Relaxed structures from a DFT study of La on Hf's site next to Ti on Hf's site in HfZrO4 (Pc)

They can include metastable forms and reference structures, such as a clean host or a free molecule. Learned potentials proposed many of the starting structures, and made any amorphous part.

A periodic cell (Hf22LaO96TiZr24, charge -1), relaxed in HSE06:
144
Lattice="-5.2703 -10.0914 5.0721 -5.2277 5.0457 -10.1443 5.2845 -5.0457 -10.1443" pbc="T T T"
Zr -0.14 -1.124 -17.809
O -1.487 -4.988 -16.53
O -1.443 0.325 -16.485
O -0.79 -1.971 -16.101
Hf -2.444 -1.113 -15.254
Hf -2.444 -6.272 -15.178
La 0.13 -3.747 -15.161
O -1.178 0.177 -13.957
O -3.826 -5.229 -13.948
O -3.799 -0.168 -13.935
O -1.277 -4.999 -13.837
O -4.527 -7.892 -13.462
O -1.804 -2.259 -13.521
O -1.892 -7.314 -13.406
O -4.494 -2.855 -13.414
O 0.811 -2.849 -13.077
Zr -5.37 -6.23 -12.671
Zr -2.75 -3.883 -12.679
Zr -0.131 -1.157 -12.651
Zr -2.754 1.191 -12.672
Zr -2.775 -8.959 -12.639
Zr -0.129 -6.269 -12.642
Zr 2.527 -3.878 -12.617
O -4.145 -10.144 -11.515
O -4.002 -5.215 -11.401
O 1.242 -5.244 -11.363
O -1.375 -4.856 -11.358
O 3.894 -4.888 -11.402
O -4.009 -0.177 -11.406
O -1.38 0.187 -11.402
O -1.45 -9.989 -11.345
O -3.332 -7.873 -10.866
O -0.708 -7.266 -10.858
O -3.312 -2.846 -10.872
O -5.932 -2.185 -10.873
O -3.317 2.19 -10.861
O -5.928 -7.195 -10.845
O -0.695 -2.161 -10.831
O 1.997 -2.914 -10.717
Hf -5.069 -8.924 -10.166
Ti -2.29 -11.359 -10.072
Hf 0.189 -8.941 -10.133
Hf -2.432 -6.219 -10.127
Hf 2.804 -6.229 -10.146
Hf -5.052 -3.864 -10.137
Hf 0.193 -3.865 -10.138
Hf -2.436 -1.172 -10.13
Hf -5.058 1.179 -10.129
O -3.75 -10.333 -8.975
O -1.154 -9.922 -8.855
O -3.807 -5.229 -8.869
O 1.423 -5.239 -8.858
O -6.42 -4.875 -8.876
O -1.185 -4.86 -8.853
O 4.044 -4.828 -8.907
O -3.807 -0.158 -8.897
O -6.42 0.173 -8.876
O -1.183 0.189 -8.874
O -1.888 -12.281 -8.418
O 3.323 -7.239 -8.396
O -7.14 -2.206 -8.366
O -4.532 -7.958 -8.321
O 0.7 -7.926 -8.342
O -7.161 -7.221 -8.337
O -1.915 -7.232 -8.331
O -4.531 -2.866 -8.331
O 0.678 -2.861 -8.311
O -1.928 -2.158 -8.315
O -4.532 2.181 -8.302
Zr -2.759 -8.958 -7.654
Zr -0.124 -11.275 -7.604
Zr 2.476 -8.908 -7.607
Zr -5.379 -6.248 -7.612
Zr -0.148 -6.232 -7.602
Zr -8.007 -3.878 -7.618
Zr -2.768 -3.856 -7.583
Zr 2.457 -3.832 -7.628
Zr -5.39 -1.183 -7.576
Zr -0.145 -1.166 -7.595
Zr -2.744 1.182 -7.629
O -9.266 -5.243 -6.358
O -3.904 -0.235 -6.381
O -4.007 -10.286 -6.35
O 1.183 -10.271 -6.323
O -1.407 -9.915 -6.334
O -4.023 -5.243 -6.33
O 1.204 -5.212 -6.325
O -6.638 -4.866 -6.328
O -1.403 -4.86 -6.321
O -1.363 0.247 -6.317
O -0.726 -12.303 -5.834
O -3.327 -7.918 -5.793
O 1.918 -7.896 -5.81
O -5.952 -7.245 -5.814
O -0.706 -7.229 -5.79
O -8.596 -2.871 -5.829
O -3.324 -2.882 -5.758
O 1.892 -2.828 -5.79
O -5.946 -2.201 -5.774
O -0.718 -2.167 -5.794
O -3.16 2.46 -5.847
Hf 0.196 -13.969 -5.094
Hf -2.434 -11.265 -5.054
Hf -5.053 -8.909 -5.074
Hf 0.181 -8.911 -5.072
Hf -7.68 -6.223 -5.076
Hf -2.446 -6.233 -5.07
Hf -5.067 -3.886 -5.053
Hf 0.169 -3.851 -5.065
Hf -2.448 -1.157 -5.063
O -9.069 -5.221 -3.857
O -3.829 -10.27 -3.815
O -1.195 -9.904 -3.805
O -3.818 -5.248 -3.797
O -6.439 -4.89 -3.78
O -1.191 -4.874 -3.803
O -1.171 0.169 -3.799
O -3.753 -0.239 -3.7
O -4.549 -7.918 -3.258
O -7.144 -7.245 -3.302
O -1.912 -7.228 -3.263
O 0.715 -2.869 -3.263
O -1.898 -2.209 -3.264
O -1.929 -12.225 -3.224
O -4.551 -2.897 -3.25
Zr -2.775 -8.911 -2.533
Zr -5.417 -6.239 -2.504
Zr -0.146 -6.224 -2.533
Zr -2.781 -3.871 -2.533
Zr -0.151 -1.193 -2.532
O -4.024 -10.27 -1.27
O -1.399 -9.885 -1.259
O -4.043 -5.227 -1.257
O -1.408 -4.862 -1.257
O -3.334 -7.902 -0.728
O -3.364 -2.862 -0.733
O -0.718 -2.189 -0.716
O -5.91 -7.183 -0.642
Hf -2.444 -11.265 -0.01
Hf -5.067 -8.92 0.014
Hf -2.439 -6.227 0.007
O -3.82 -10.273 1.252
O -3.821 -5.237 1.27
O -4.549 -7.925 1.819

A periodic cell (Hf22LaO96TiZr24, charge -2, net moment 1 μB), relaxed in HSE06:
144
Lattice="-5.2703 -10.0914 5.0721 -5.2277 5.0457 -10.1443 5.2845 -5.0457 -10.1443" pbc="T T T"
Zr -0.121 -1.131 -17.796
O -1.486 -4.984 -16.532
O -1.42 0.328 -16.485
O -0.799 -1.974 -16.101
Hf -2.441 -1.112 -15.254
Hf -2.439 -6.268 -15.18
La 0.15 -3.746 -15.163
O -1.205 0.193 -13.957
O -3.824 -5.232 -13.946
O -3.81 -0.176 -13.936
O -1.279 -5 -13.833
O -1.808 -2.249 -13.517
O -4.527 -7.901 -13.437
O -1.89 -7.311 -13.399
O -4.495 -2.861 -13.406
O 0.793 -2.857 -13.055
Zr -5.367 -6.234 -12.664
Zr -2.744 -3.88 -12.677
Zr -2.758 1.192 -12.679
Zr -2.754 -8.962 -12.634
Zr -0.123 -6.261 -12.636
Zr 2.53 -3.862 -12.612
Zr -0.13 -1.142 -12.648
O -4.095 -10.181 -11.474
O -1.367 -9.925 -11.395
O -3.995 -5.216 -11.399
O 1.243 -5.245 -11.353
O 3.896 -4.881 -11.396
O -1.374 -4.849 -11.355
O -4.002 -0.18 -11.41
O -1.383 0.193 -11.403
O -3.322 -7.881 -10.853
O -3.307 -2.843 -10.866
O -5.928 -2.18 -10.868
O -3.322 2.196 -10.884
O -5.921 -7.192 -10.831
O -0.696 -7.242 -10.835
O -0.693 -2.156 -10.813
O 2.004 -2.916 -10.697
Hf -5.059 -8.932 -10.154
Ti -2.323 -11.31 -10.072
Hf 0.181 -8.954 -10.148
Hf -2.427 -6.22 -10.12
Hf 2.808 -6.232 -10.144
Hf -5.045 -3.86 -10.137
Hf 0.195 -3.859 -10.134
Hf -2.434 -1.159 -10.115
Hf -5.054 1.178 -10.137
O -3.84 -10.31 -8.89
O -3.805 -5.218 -8.87
O 1.428 -5.242 -8.854
O -6.424 -4.865 -8.882
O -1.182 -4.858 -8.85
O 4.054 -4.838 -8.899
O -3.82 -0.156 -8.892
O -6.435 0.18 -8.883
O -1.166 0.175 -8.877
O -1.182 -9.891 -8.85
O 3.319 -7.237 -8.389
O -7.147 -2.2 -8.362
O -4.549 2.198 -8.358
O -1.894 -12.271 -8.338
O -4.535 -7.928 -8.325
O 0.695 -7.928 -8.337
O -7.168 -7.211 -8.334
O -1.924 -7.219 -8.314
O -4.535 -2.869 -8.324
O 0.68 -2.87 -8.299
O -1.93 -2.163 -8.309
Zr -0.153 -11.274 -7.609
Zr -2.778 -8.956 -7.641
Zr 2.467 -8.91 -7.611
Zr -5.385 -6.235 -7.616
Zr -0.148 -6.238 -7.603
Zr -8.017 -3.871 -7.623
Zr -2.765 -3.855 -7.579
Zr 2.462 -3.837 -7.625
Zr -5.39 -1.174 -7.585
Zr -0.145 -1.165 -7.592
Zr -2.76 1.227 -7.574
O -9.272 -5.237 -6.352
O -3.916 -0.282 -6.378
O -4.012 -10.283 -6.314
O 1.183 -10.273 -6.325
O -1.41 -9.907 -6.325
O -4.025 -5.244 -6.331
O 1.213 -5.215 -6.326
O -6.642 -4.861 -6.34
O -1.4 -4.866 -6.321
O -1.358 0.205 -6.321
O -3.218 2.348 -5.946
O -0.708 -12.286 -5.796
O -3.326 -7.915 -5.788
O 1.917 -7.898 -5.804
O -5.95 -7.243 -5.824
O -0.7 -7.228 -5.781
O -8.592 -2.872 -5.819
O 1.901 -2.835 -5.783
O -5.948 -2.202 -5.771
O -0.717 -2.182 -5.791
O -3.315 -2.898 -5.746
Hf 0.198 -13.966 -5.082
Hf -5.06 -8.905 -5.057
Hf 0.183 -8.918 -5.071
Hf -7.679 -6.222 -5.086
Hf -2.445 -6.233 -5.069
Hf -5.068 -3.884 -5.055
Hf 0.17 -3.856 -5.068
Hf -2.45 -1.16 -5.064
Hf -2.432 -11.261 -5.045
O -3.819 -10.274 -3.797
O -1.191 -9.904 -3.798
O -9.061 -5.217 -3.845
O -3.814 -5.242 -3.801
O -6.441 -4.891 -3.807
O -1.192 -4.873 -3.804
O -1.173 0.172 -3.801
O -3.752 -0.244 -3.694
O -4.53 -7.919 -3.262
O -7.13 -7.249 -3.342
O -1.907 -7.227 -3.26
O 0.71 -2.87 -3.268
O -1.898 -2.207 -3.26
O -1.927 -12.226 -3.21
O -4.555 -2.898 -3.242
Zr -2.772 -8.911 -2.527
Zr -5.42 -6.238 -2.506
Zr -0.144 -6.224 -2.534
Zr -2.779 -3.871 -2.533
Zr -0.152 -1.188 -2.534
O -4.022 -10.272 -1.263
O -1.392 -9.887 -1.258
O -4.015 -5.243 -1.258
O -1.399 -4.864 -1.263
O -3.316 -7.915 -0.715
O -5.91 -7.225 -0.721
O -3.366 -2.866 -0.731
O -0.727 -2.191 -0.729
Hf -2.444 -11.262 -0.007
Hf -5.082 -8.908 0.002
Hf -2.443 -6.224 0.003
O -3.821 -10.276 1.259
O -3.84 -5.239 1.264
O -4.556 -7.92 1.815

A periodic cell (Hf22LaO96TiZr24, charge -3, net moment 2 μB), relaxed in HSE06:
144
Lattice="-5.2703 -10.0914 5.0721 -5.2277 5.0457 -10.1443 5.2845 -5.0457 -10.1443" pbc="T T T"
Zr -0.197 -1.155 -17.829
O -1.5 -5.034 -16.53
O -1.059 -2.304 -16.463
O -1.281 0.297 -16.533
Hf -2.467 -6.269 -15.189
La 0.07 -3.716 -15.156
Ti -2.386 -1.135 -15.196
O -3.843 -5.257 -13.926
O -3.87 -0.19 -13.93
O -1.198 0.271 -13.899
O -1.292 -5.027 -13.838
O -1.761 -2.297 -13.46
O -4.541 -7.927 -13.42
O -1.898 -7.328 -13.399
O -4.527 -2.893 -13.356
O 0.846 -2.788 -13.134
Zr -2.774 -8.953 -12.673
Zr -5.386 -6.239 -12.659
Zr -2.755 -3.878 -12.674
Zr 2.522 -3.843 -12.659
Zr -0.178 -1.138 -12.653
Zr -2.776 1.149 -12.722
Zr -0.126 -6.27 -12.642
O -4.025 -10.327 -11.419
O -1.363 -9.896 -11.407
O -4.005 -5.238 -11.384
O 1.228 -5.212 -11.396
O -1.383 -4.857 -11.356
O 3.908 -4.848 -11.441
O -4.012 -0.183 -11.402
O -1.401 0.189 -11.382
O -3.329 -7.923 -10.865
O -5.932 -2.18 -10.863
O -3.314 2.186 -10.893
O -5.918 -7.196 -10.813
O -0.697 -7.24 -10.83
O -3.303 -2.857 -10.849
O -0.685 -2.158 -10.811
O 2 -2.907 -10.741
Hf -5.085 -8.959 -10.161
Hf 2.809 -6.194 -10.232
Hf -2.392 -11.244 -10.146
Hf 0.25 -8.915 -10.112
Hf -2.437 -6.233 -10.127
Hf -5.052 -3.857 -10.141
Hf 0.201 -3.859 -10.13
Hf -2.437 -1.169 -10.118
Hf -5.061 1.197 -10.143
O -3.817 -10.275 -8.89
O -1.163 -9.882 -8.867
O -3.804 -5.226 -8.866
O 1.444 -5.241 -8.892
O -6.421 -4.861 -8.876
O -1.182 -4.858 -8.855
O 4.033 -4.846 -8.94
O -3.792 -0.16 -8.897
O -6.364 0.145 -8.886
O -1.169 0.174 -8.868
O 3.36 -7.279 -8.624
O -1.863 -12.259 -8.356
O -7.148 -2.214 -8.359
O -4.496 2.213 -8.39
O -4.534 -7.919 -8.323
O 0.735 -7.883 -8.332
O -7.183 -7.191 -8.314
O -1.924 -7.221 -8.322
O -4.532 -2.873 -8.33
O 0.703 -2.865 -8.318
O -1.923 -2.167 -8.308
Zr -0.106 -11.243 -7.6
Zr -2.777 -8.912 -7.601
Zr -5.399 -6.246 -7.613
Zr -0.132 -6.21 -7.592
Zr -8.01 -3.875 -7.618
Zr -2.771 -3.86 -7.588
Zr 2.479 -3.888 -7.588
Zr -5.393 -1.183 -7.583
Zr -0.134 -1.183 -7.587
Zr -2.764 1.185 -7.61
Zr 2.55 -8.718 -7.448
O -9.277 -5.243 -6.363
O 1.181 -5.158 -6.383
O -3.935 -0.27 -6.386
O -4.024 -10.279 -6.318
O 1.18 -10.29 -6.286
O -1.415 -9.908 -6.326
O -4.032 -5.245 -6.331
O -6.657 -4.877 -6.334
O -1.419 -4.863 -6.324
O -1.357 0.219 -6.333
O -3.222 2.269 -5.881
O -0.701 -12.276 -5.789
O -3.342 -7.911 -5.786
O 1.808 -7.91 -5.756
O -5.948 -7.242 -5.796
O -0.741 -7.229 -5.792
O -8.6 -2.887 -5.814
O -3.326 -2.889 -5.761
O 1.926 -2.838 -5.789
O -5.971 -2.227 -5.779
O -0.71 -2.181 -5.797
Hf 0.187 -13.97 -5.099
Hf -5.071 -8.923 -5.058
Hf 0.169 -8.91 -5.054
Hf -7.697 -6.246 -5.082
Hf -2.449 -6.224 -5.075
Hf -5.08 -3.886 -5.069
Hf 0.192 -3.887 -5.076
Hf -2.457 -1.149 -5.082
Hf -2.438 -11.274 -5.043
O -9.075 -5.213 -3.853
O -3.823 -10.269 -3.796
O -1.218 -9.916 -3.781
O -3.829 -5.249 -3.797
O -6.445 -4.894 -3.809
O -1.222 -4.856 -3.814
O -1.177 0.186 -3.83
O -3.77 -0.233 -3.72
O -4.538 -7.919 -3.257
O -7.136 -7.236 -3.295
O -1.916 -7.226 -3.274
O -4.565 -2.897 -3.272
O 0.725 -2.847 -3.306
O -1.912 -2.189 -3.284
O -1.93 -12.251 -3.211
Zr -2.778 -3.862 -2.553
Zr -0.145 -1.185 -2.573
Zr -2.769 -8.905 -2.521
Zr -5.393 -6.224 -2.532
Zr -0.143 -6.213 -2.548
O -4.022 -10.265 -1.262
O -1.412 -4.85 -1.266
O -1.399 -9.894 -1.249
O -4.018 -5.225 -1.248
O -3.39 -2.819 -0.811
O -0.714 -2.188 -0.815
O -3.322 -7.889 -0.718
O -5.914 -7.193 -0.71
Hf -2.441 -11.273 0.007
Hf -5.068 -8.898 -0.004
Hf -2.437 -6.189 0.039
O -3.822 -10.25 1.246
O -3.796 -5.183 1.299
O -4.548 -7.901 1.811

A periodic cell (Hf22LaO96TiZr24, charge -3, net moment 2 μB), relaxed in HSE06:
144
Lattice="-5.2703 -10.0914 5.0721 -5.2277 5.0457 -10.1443 5.2845 -5.0457 -10.1443" pbc="T T T"
Zr -0.179 -1.144 -17.783
O -1.501 -5.014 -16.538
O -1.266 0.399 -16.535
O -0.857 -2.071 -16.226
Hf -2.464 -6.266 -15.187
La 0.079 -3.742 -15.164
Ti -2.423 -1.093 -15.216
O -3.84 -5.249 -13.932
O -3.887 -0.176 -13.914
O -1.191 0.263 -13.9
O -1.298 -5.018 -13.83
O -4.54 -7.917 -13.414
O -1.892 -7.319 -13.404
O -4.515 -2.881 -13.374
O -1.77 -2.279 -13.429
O 0.833 -2.806 -13.116
Zr -2.771 -8.942 -12.668
Zr -5.385 -6.229 -12.654
Zr -2.751 -3.868 -12.671
Zr -2.771 1.149 -12.717
Zr -0.127 -6.26 -12.636
Zr 2.516 -3.855 -12.638
Zr -0.179 -1.145 -12.644
O -3.99 -10.287 -11.41
O -1.353 -9.89 -11.406
O -4 -5.226 -11.385
O 1.237 -5.228 -11.372
O 3.898 -4.865 -11.419
O -4.005 -0.186 -11.395
O -1.397 0.192 -11.376
O -1.375 -4.849 -11.349
O -3.324 -7.901 -10.859
O -5.93 -2.177 -10.855
O -3.314 2.184 -10.874
O -5.903 -7.156 -10.783
O -0.7 -7.236 -10.834
O -3.306 -2.855 -10.84
O -0.683 -2.152 -10.79
O 1.999 -2.909 -10.726
Hf -5.081 -8.938 -10.152
Hf 2.813 -6.212 -10.179
Hf -2.402 -11.239 -10.147
Hf 0.222 -8.921 -10.135
Hf -2.435 -6.221 -10.119
Hf -5.052 -3.859 -10.134
Hf 0.203 -3.859 -10.121
Hf -2.437 -1.169 -10.113
Hf -5.053 1.191 -10.133
O -3.824 -10.28 -8.882
O -1.178 -9.888 -8.868
O -3.808 -5.221 -8.862
O 1.434 -5.248 -8.871
O -6.428 -4.851 -8.867
O 4.028 -4.849 -8.927
O -3.808 -0.166 -8.891
O -6.399 0.156 -8.887
O -1.174 0.178 -8.861
O -1.183 -4.854 -8.844
O 3.342 -7.268 -8.494
O 0.696 -7.902 -8.35
O -7.158 -2.206 -8.354
O -4.515 2.195 -8.356
O -1.88 -12.268 -8.349
O -4.535 -7.916 -8.305
O -7.185 -7.188 -8.304
O -1.93 -7.215 -8.31
O -4.539 -2.873 -8.317
O 0.697 -2.86 -8.31
O -1.93 -2.162 -8.295
Zr -0.14 -11.265 -7.599
Zr -2.779 -8.914 -7.596
Zr -5.403 -6.24 -7.608
Zr -0.13 -6.212 -7.584
Zr -8.017 -3.872 -7.61
Zr -2.772 -3.858 -7.578
Zr 2.477 -3.883 -7.577
Zr -5.398 -1.18 -7.585
Zr -0.136 -1.18 -7.581
Zr -2.767 1.185 -7.602
Zr 2.471 -8.832 -7.539
O 1.172 -5.147 -6.367
O -3.926 -0.285 -6.384
O -4.022 -10.279 -6.31
O 1.174 -10.317 -6.3
O -1.413 -9.909 -6.324
O -9.28 -5.245 -6.349
O -4.036 -5.242 -6.325
O -6.658 -4.871 -6.327
O -1.422 -4.865 -6.318
O -1.355 0.221 -6.322
O -3.204 2.262 -5.875
O -0.711 -12.287 -5.788
O -3.336 -7.913 -5.774
O 1.858 -7.945 -5.821
O -5.947 -7.238 -5.787
O -0.725 -7.224 -5.778
O -8.599 -2.891 -5.801
O 1.918 -2.824 -5.773
O -5.965 -2.215 -5.774
O -0.715 -2.177 -5.787
O -3.323 -2.895 -5.741
Hf 0.181 -13.976 -5.082
Hf -5.071 -8.922 -5.056
Hf 0.199 -8.902 -5.063
Hf -7.696 -6.24 -5.074
Hf -2.449 -6.223 -5.068
Hf -5.081 -3.881 -5.059
Hf 0.188 -3.876 -5.062
Hf -2.454 -1.152 -5.071
Hf -2.437 -11.269 -5.034
O -3.825 -10.268 -3.792
O -1.21 -9.907 -3.786
O -9.071 -5.208 -3.84
O -3.832 -5.248 -3.795
O -6.445 -4.893 -3.804
O -1.23 -4.852 -3.809
O -1.18 0.183 -3.815
O -3.77 -0.243 -3.705
O -4.54 -7.92 -3.253
O -7.142 -7.234 -3.286
O -1.917 -7.218 -3.26
O 0.719 -2.843 -3.281
O -1.911 -2.19 -3.263
O -1.93 -12.238 -3.198
O -4.566 -2.9 -3.248
Zr -2.768 -8.907 -2.524
Zr -5.394 -6.229 -2.53
Zr -0.141 -6.206 -2.549
Zr -2.779 -3.865 -2.544
Zr -0.152 -1.184 -2.55
O -4.023 -10.263 -1.258
O -4.013 -5.233 -1.252
O -1.403 -4.852 -1.266
O -1.398 -9.879 -1.248
O -3.374 -2.843 -0.766
O -0.719 -2.188 -0.763
O -3.324 -7.897 -0.713
O -5.908 -7.186 -0.698
Hf -2.442 -11.263 0.013
Hf -5.074 -8.901 0.003
Hf -2.434 -6.205 0.02
O -3.828 -10.252 1.257
O -3.823 -5.207 1.286
O -4.557 -7.91 1.822

A periodic cell (Hf22LaO96TiZr24, charge -1), relaxed in DD-r2SCAN (20.5% exact exchange):
144
Lattice="-5.2573 -10.0683 5.0593 -5.2122 5.0342 -10.1186 5.2723 -5.0342 -10.1186" pbc="T T T"
Zr -0.133 -1.119 -17.761
O -1.477 -4.978 -16.489
O -1.419 0.33 -16.447
O -0.778 -1.954 -16.045
Hf -2.434 -1.107 -15.215
Hf -2.436 -6.257 -15.14
La 0.133 -3.739 -15.124
O -3.821 -5.227 -13.913
O -3.795 -0.177 -13.901
O -1.182 0.184 -13.923
O -1.279 -4.984 -13.805
O -1.803 -2.244 -13.477
O -4.521 -7.891 -13.411
O -1.891 -7.287 -13.36
O -4.488 -2.861 -13.368
O 0.796 -2.862 -13.017
Zr -2.762 -8.94 -12.608
Zr -0.123 -6.252 -12.609
Zr -5.352 -6.217 -12.635
Zr -2.74 -3.876 -12.645
Zr 2.528 -3.869 -12.582
Zr -0.127 -1.154 -12.617
Zr -2.743 1.185 -12.639
O -4.105 -10.143 -11.467
O -3.98 -5.209 -11.369
O 3.895 -4.876 -11.371
O -3.988 -0.182 -11.375
O -1.366 0.188 -11.372
O -1.432 -9.959 -11.317
O 1.25 -5.238 -11.331
O -1.361 -4.843 -11.33
O -3.318 -7.862 -10.823
O -5.905 -7.176 -10.798
O -0.7 -7.245 -10.815
O -3.298 -2.845 -10.829
O -5.912 -2.178 -10.831
O -0.688 -2.151 -10.784
O -3.302 2.178 -10.817
O 2 -2.914 -10.67
Ti -2.297 -11.316 -10.053
Hf -5.051 -8.909 -10.138
Hf 0.19 -8.924 -10.108
Hf -2.424 -6.204 -10.101
Hf 2.8 -6.215 -10.118
Hf -5.037 -3.86 -10.109
Hf 0.195 -3.859 -10.114
Hf -2.428 -1.168 -10.101
Hf -5.044 1.173 -10.102
O -3.752 -10.323 -8.944
O -6.409 -4.858 -8.854
O 4.029 -4.812 -8.886
O -3.806 -0.168 -8.874
O -6.412 0.18 -8.856
O -1.186 0.194 -8.854
O -1.163 -9.892 -8.838
O -3.802 -5.226 -8.848
O 1.414 -5.236 -8.837
O -1.188 -4.842 -8.833
O -1.896 -12.241 -8.386
O 3.308 -7.21 -8.359
O -4.528 -7.955 -8.287
O 0.691 -7.921 -8.309
O -7.149 -7.193 -8.301
O -1.918 -7.204 -8.296
O -4.525 -2.873 -8.297
O 0.669 -2.867 -8.277
O -7.128 -2.192 -8.335
O -1.93 -2.143 -8.28
O -4.529 2.163 -8.266
Zr -0.127 -11.25 -7.588
Zr -2.749 -8.938 -7.629
Zr 2.47 -8.891 -7.588
Zr -5.363 -6.234 -7.592
Zr -0.145 -6.217 -7.582
Zr -7.983 -3.872 -7.597
Zr -2.757 -3.85 -7.563
Zr 2.453 -3.826 -7.611
Zr -5.374 -1.18 -7.558
Zr -0.141 -1.164 -7.574
Zr -2.735 1.177 -7.607
O -3.884 -0.245 -6.363
O -3.987 -10.269 -6.327
O 1.188 -10.254 -6.306
O -1.394 -9.889 -6.316
O -9.231 -5.237 -6.337
O -4.002 -5.236 -6.312
O 1.213 -5.204 -6.309
O -6.61 -4.853 -6.311
O -1.388 -4.848 -6.304
O -1.35 0.248 -6.3
O -0.72 -12.273 -5.805
O -3.314 -7.906 -5.763
O 1.921 -7.884 -5.779
O -5.931 -7.226 -5.785
O -0.698 -7.211 -5.761
O -8.568 -2.872 -5.798
O 1.894 -2.829 -5.76
O -0.709 -2.16 -5.764
O -3.144 2.444 -5.825
O -3.308 -2.883 -5.726
O -5.926 -2.194 -5.745
Hf 0.196 -13.941 -5.08
Hf -5.04 -8.893 -5.058
Hf 0.182 -8.896 -5.058
Hf -7.658 -6.209 -5.062
Hf -2.438 -6.217 -5.056
Hf 0.171 -3.846 -5.052
Hf -2.426 -11.237 -5.038
Hf -5.053 -3.881 -5.039
Hf -2.439 -1.155 -5.047
O -3.825 -10.255 -3.804
O -1.197 -9.876 -3.797
O -9.052 -5.218 -3.844
O -3.815 -5.246 -3.789
O -6.428 -4.873 -3.773
O -1.195 -4.857 -3.795
O -1.174 0.174 -3.79
O -3.747 -0.248 -3.691
O -7.131 -7.22 -3.284
O -1.93 -12.186 -3.202
O -4.544 -7.914 -3.236
O -1.914 -7.203 -3.243
O -4.546 -2.903 -3.228
O 0.706 -2.876 -3.243
O -1.897 -2.196 -3.242
Zr -2.766 -8.894 -2.524
Zr -5.401 -6.226 -2.496
Zr -0.144 -6.21 -2.526
Zr -2.772 -3.865 -2.526
Zr -0.147 -1.19 -2.525
O -4.005 -10.252 -1.263
O -1.387 -9.861 -1.253
O -4.022 -5.221 -1.252
O -1.394 -4.849 -1.252
O -3.323 -7.889 -0.711
O -3.35 -2.863 -0.714
O -0.711 -2.181 -0.698
O -5.893 -7.159 -0.623
Hf -2.438 -11.239 -0.007
Hf -5.057 -8.899 0.016
Hf -2.434 -6.211 0.007
O -3.819 -10.258 1.249
O -3.822 -5.235 1.265
O -4.547 -7.92 1.829
